At the r2SCAN+rVV10 level, Na2Lu8Au9 (I4/mmm) shows a magnetic moment of 0.00 μ_B/atom.

According to r²SCAN, RaRh (P63/mmc) has a magnetic moment of 0.00 μ_B/atom.

At the r2SCAN+rVV10 level, Li₂Ce₄N₄S₃ (No. 166) shows a magnetic moment of 0.00 μ_B/atom.

According to r²SCAN, BaPtCd (No. 129) has a magnetic moment of 0.00 μ_B/atom.

According to r²SCAN, Ru4SiP (Pmc21) has a magnetic moment of 0.15 μ_B/atom.

According to r²SCAN, Li₂Mo₅Ni₁₂ (No. 71) has a magnetic moment of 0.00 μ_B/atom.

At the r2SCAN+rVV10 level, CsYCdTe₃ (No. 63) shows a magnetic moment of 0.00 μ_B/atom.

According to r2SCAN+D4, half-Heusler ZrIrSb has a magnetic moment of 0.00 μ_B/atom.